Formula & Symmetry & System & Theory & Remark & Solute-vacancy binding energy (positive if they attract) [eV] \\
\hline
Mo3Si & Pm-3n & vacancy-assisted Ni migration, substituting for Mo, as a complex with a vacant Mo site & optB86b-vdW on r2SCAN geometries & not checked against measurements & 0.40 \\
RuSi & Pm-3m & Co migration by the vacancy mechanism, on Ru's site, paired with a vacancy of Ru & RPBE on r2SCAN geometries & not checked against measurements & 0.19 \\
NiSi2 & Fm-3m & vacancy-assisted Rh migration, substituting for Ni, as a complex with a vacant Ni site & optB86b-vdW on r2SCAN geometries & not checked against measurements & 0.01 \\
Ni2Al3 & P-3m1 & vacancy-assisted Na migration, substituting for Ni, as a complex with a vacant Ni site & optB86b-vdW on r2SCAN geometries & not checked against measurements; the host rearranges differently round the pair and the lone vacancy; in the lowest pair an atom of Al has filled the Ni vacancy and left its own site empty & 1.05 \\